Simulation summary

At the PBE+D3(BJ) level, W4S5Te3 (Pm) shows a formation energy of -0.56 eV/atom.
At the DFT-PBE level, HfZrTiN3 (P-6m2) shows a formation energy of -1.65 eV/atom.
According to PET-OMAD-S (machine-learned potential), W2CGe (R-3m) (remark: doubtful: it relaxed to a cell whose proportions differ from the given one's by over 8%) has a formation energy of 0.11 eV/atom.
According to DFT (LDA), In4TeSeS2 (P3m1) (remark: doubtful: it includes the strain energy of another functional's geometry) has a formation energy of -0.47 eV/atom.